With r²SCAN, we obtain for a free-standing 0.47 nm diameter [110] nanowire of Al3Sc [Pm-3m] (6 atoms per repeat, as Al4Sc2, in a competing spin state with moments of up to 0.08 μB that sum to 0.17 μB) a total energy relative to the non-spin-polarised solution (per cell of 6 atoms) of 0.009 eV.